First-principles data

| compound | space group | functional | result |
|---|---|---|---|
| Pu-Ga-Sn compound PuGaSn | P6/mmm, #191 | AM05 | electronic density of states near the Fermi level (within about 0.2 eV) 2.067 states/eV per atom; DOS spin polarization near EF 76.22 %; maximum spin magnetic moment on a single atom 5.304 μ_B |
| S2Se2SnZr | C2/m, #12 | rev-vdW-DF2 | electronic density of states near the Fermi level (within about 0.2 eV) 0.205 states/eV per atom |